DFT results

Compound, Case, Theory, Remark, Result
C₂H₅* → CH₃* + CH₂* on Al-terminated Al₃Ti(110), -, r²SCAN+rVV10//rev-vdW-DF2, the same calculation in rev-vdW-DF2 missed its lab check, forward activation barrier from the adsorbed reactant 1.63 eV
elementary step CH₂C(CH)OH* + * → CH₂C(CH)O* + H* on Ru(101̄5), -, r²SCAN+rVV10//rev-vdW-DF2, the same calculation in rev-vdW-DF2 missed its lab check, forward activation barrier from the adsorbed reactant 0.44 eV
chlorine transfer from adsorbed Al(N(CH₃)₂)Cl to the Al/Ir-terminated IrAl(110) surface leaving adsorbed Al(N(CH₃)₂), -, RPBE//rev-vdW-DF2, -, forward activation barrier from the adsorbed reactant 0.70 eV
reaction Ir(acac)(CO)2* → Ir(CH3C(O)CC(CH3)O)(CO)2* + H* on Ir(111) precovered with 5.0 O per nm², "1.61 nm² cell, acac: acetylacetonate", RPBE//rev-vdW-DF2, -, forward activation barrier from the adsorbed reactant 1.89 eV; E_TS − E(separately adsorbed products) 1.74 eV; transition-state energy relative to the gas-phase reactant 1.58 eV
reaction Al(dmap)(CH3)* → Al(CH3)* + dmap* on Ni(111), dmap: 1-dimethylamino-2-propoxide, optB88-vdW//rev-vdW-DF2, the same calculation in rev-vdW-DF2 missed its lab check, forward activation barrier from the adsorbed reactant 0.88 eV
H loss from adsorbed SiH₃Cl to give SiH₂Cl* and H* on the Ni/Si termination of NiSi(111) in the presence of preadsorbed Si (2.6 atoms nm⁻²), 1.16 nm² cell, RPBE//rev-vdW-DF2, "the reactant is unbound in this method, so this means little", forward activation barrier from the adsorbed reactant 0.50 eV
dissociation of adsorbed Ta(NH₃)I₄ to adsorbed TaI₄ and NH₃ on N-terminated ε-TaN(101̄1), -, rev-vdW-DF2, this method missed its lab check, forward activation barrier from the adsorbed reactant 0.55 eV
the reaction HCOOH* → COOH* + H* on Mo(110) precovered with 2.7 CH2CHCH2 per nm², 1.12 nm² cell, RPBE//rev-vdW-DF2, -, "forward activation barrier from the adsorbed reactant 0.13 eV; E_TS − E(separately adsorbed products) 0.97 eV; transition-state energy relative to that on the clean surface, both referenced to the gas phase 0.32 eV"
reaction Hf(N(CH3)2)(NH)* → Hf(HN(CH3)2)N* on Hf/N-terminated HfN(100), -, RPBE//rev-vdW-DF2, the program warned about an electronic state, forward activation barrier from the adsorbed reactant 1.57 eV
splitting of surface-bound Si₂H₆ into surface-bound SiH₃SiH₂ and one hydrogen adatom on the molybdenum/silicon-terminated (110) face of tetragonal MoSi₂, -, r²SCAN+rVV10//rev-vdW-DF2, the same calculation in rev-vdW-DF2 missed its lab check; an adsorbate has partly split; it probably has a faster way to split, forward activation barrier from the adsorbed reactant 0.92 eV
AlI₃* → AlI₂* + I* on Al/Co-terminated CoAl(110), -, rev-vdW-DF2, this method missed its lab check; an adsorbate has partly split; it probably has a faster way to split, forward activation barrier from the adsorbed reactant 0.13 eV
the reaction MoI4* → MoI3* + I* on Si-terminated Mo3Si(110), -, optB88-vdW//rev-vdW-DF2, the same calculation in rev-vdW-DF2 missed its lab check; it probably has a faster way to split, forward activation barrier from the adsorbed reactant 0.27 eV; transition-state energy relative to the gas-phase reactant -3.67 eV
the reaction CH3C(CH2)O* → CH3CO* + CH2* on Cu(111), -, r²SCAN+rVV10//rev-vdW-DF2, the same calculation in rev-vdW-DF2 missed its lab check, forward activation barrier from the adsorbed reactant 1.61 eV
CH₂NH* → CHNH* + H* on Al/Ni-terminated NiAl(110), -, rev-vdW-DF2, this method missed its lab check, forward activation barrier from the adsorbed reactant 0.46 eV; transition-state energy relative to the gas-phase reactant -0.72 eV
decomposition of adsorbed Si(CH₃)(CHCH₂) to adsorbed SiCH₃ and adsorbed CH₂CH on Al-terminated θ-CuAl₂(001), -, r²SCAN+rVV10//rev-vdW-DF2, the same calculation in rev-vdW-DF2 missed its lab check, forward activation barrier from the adsorbed reactant 0.72 eV
fragmentation of surface-bound Co(CO)₃ into surface-bound Co(CO)₂ and CO on silicon-terminated CoSi₂(111) with 16.1 predeposited silicon atoms per square nanometer, 1.12 nm² cell, optB88-vdW//rev-vdW-DF2, the same calculation in rev-vdW-DF2 missed its lab check on clean surfaces' barriers, forward activation barrier from the adsorbed reactant 0.27 eV; E_TS − E(separately adsorbed products) 0.30 eV
reaction Rh(EtCp)(CO)* → Rh(EtCp)* + CO* on Rh(111), -, r²SCAN+rVV10//rev-vdW-DF2, the same calculation in rev-vdW-DF2 missed its lab check; the slab's lower magnetic state isn't used, forward activation barrier from the adsorbed reactant 0.08 eV
the reaction AlClF2* → AlClF* + F* on Al-terminated γ-TiAl(110), -, r²SCAN+rVV10//rev-vdW-DF2, the same calculation in rev-vdW-DF2 missed its lab check; the slab's lower magnetic state isn't used, forward activation barrier from the adsorbed reactant 0.82 eV; transition-state energy relative to the gas-phase reactant -1.66 eV
the reaction Co(CO)* → Co* + CO* on Co(0001), -, optB88-vdW//rev-vdW-DF2, the same calculation in rev-vdW-DF2 missed its lab check, forward activation barrier from the adsorbed reactant 0.05 eV
the reaction CH3CH* → CH2CH* + H* on Mo/N-terminated β-Mo2N(001), -, RPBE//rev-vdW-DF2, -, forward activation barrier from the adsorbed reactant 0.46 eV
scission of SiHI* into SiH* and I* on Si-terminated MnP-type RhSi(011) (cell axes ordered b < a < c), -, RPBE//rev-vdW-DF2, -, forward activation barrier from the adsorbed reactant 0.26 eV
reaction Al(CH3CH(CH2)CH3)(Cp)* → Al(Cp)* + CH3CH(CH2)CH3* on Al-terminated Al3Ta(110), -, r²SCAN+rVV10//rev-vdW-DF2, the same calculation in rev-vdW-DF2 missed its lab check; an earlier saddle may be higher, forward activation barrier from the adsorbed reactant 0.51 eV
"CH₃O(a) → CH₃(a) + O(a) on the Si-terminated (111) face of TiSi₂, Strukturbericht C54", -, r²SCAN+rVV10//rev-vdW-DF2, the same calculation in rev-vdW-DF2 missed its lab check, forward activation barrier from the adsorbed reactant 1.47 eV
CH₃C(CH₃)NCCH* → CH₃C(CH₂)NCCH* + H* on Co/Si-terminated CoSi(100), -, optB88-vdW//rev-vdW-DF2, the same calculation in rev-vdW-DF2 missed its lab check, forward activation barrier from the adsorbed reactant 0.58 eV; transition-state energy relative to the gas-phase reactant -2.00 eV